compound; space group; system; functional; remark; result
ordered Mg0.25Cd0.75S; P-43m, #215; S interstitial; DFT-HSE06; -; "(2+/+) charge transition level above the VBM 0.54 eV; (2+/+) charge transition level below the CBM 2.15 eV; (+/0) charge transition level above the VBM 0.61 eV; (+/0) charge transition level below the CBM 2.08 eV"
RbCu2VS4; Ama2, #40; Mn substitutional on Cu, site 4b at 0.25 0.4 0.25; r2SCAN with HSE06 band edges; -; "(+/0) charge transition level above the VBM 0.75 eV; (+/0) charge transition level below the CBM 1.39 eV; (0/−) charge transition level above the VBM 1.41 eV; (0/−) charge transition level below the CBM 0.74 eV"
SbOF3; P-1, #2; F interstitial; r2SCAN+rVV10 with HSE06 band edges; -; "(+/0) charge transition level above the VBM 1.80 eV; (+/0) charge transition level below the CBM 3.09 eV; (0/−) charge transition level above the VBM 2.02 eV; (0/−) charge transition level below the CBM 2.88 eV"
monoclinic ZrO2; -; Ti–Ga defect pair (Ti(Zr)–Ga(Zr)); PBE0; "the host may rearrange around Ga_Zr–Ti_Zr(+1); the host may rearrange around Ga_Zr–Ti_Zr(+2)"; (2+/+) charge transition level above the VBM 0.67 eV
MgCN2; R-3m, #166; vacant N site; DFT-HSE06; -; "(+/0) charge transition level above the VBM 4.06 eV; (+/0) charge transition level below the CBM 1.02 eV"
Mg2CdZn2Te5; I-4m2; Al on Mg's site; DFT-HSE06; further charges may be stable; "(+/−) charge transition level above the VBM 2.27 eV; (+/−) charge transition level below the CBM 0.05 eV"
BaIn2O4; P21/c; Mg on In's site, site 4e at 0.08 0.24 0.19; r2SCAN with HSE06 band edges; further charges may be stable; "(2+/0) charge transition level above the VBM 0.53 eV; (2+/0) charge transition level below the CBM 2.18 eV; (0/−) charge transition level above the VBM 0.95 eV; (0/−) charge transition level below the CBM 1.75 eV"
AgBiF4; P4/mmm, #123; Zr substitutional on Bi; DFT-HSE06; -; "(+/0) charge transition level above the VBM 3.81 eV; (+/0) charge transition level below the CBM 0.00 eV"
La3GaO6; Cmc2_1, #36; Cl substitutional on O, site 4a at 0 0.45 0.7; DFT-HSE06; -; "(+/−) charge transition level above the VBM 4.25 eV; (+/−) charge transition level below the CBM 1.23 eV"
LaAs2; P2_1/c, #14; vacant As site, site 4e at 0.46 0.15 0.67; r2SCAN+rVV10 with HSE06 band edges; further charges may be stable; "(+/0) charge transition level above the VBM 0.39 eV; (+/0) charge transition level below the CBM 0.01 eV"
ordered Mg0.25Hg0.75S; P-43m, #215; H at an interstitial site; DFT-HSE06; -; "(+/0) charge transition level above the VBM 1.37 eV; (+/0) charge transition level below the CBM 0.00 eV"
Cu6SnWSe8; F-43m, #216; Sb substitutional on Sn; DFT-HSE06; -; "(+/0) charge transition level above the VBM 0.84 eV; (+/0) charge transition level below the CBM 0.21 eV"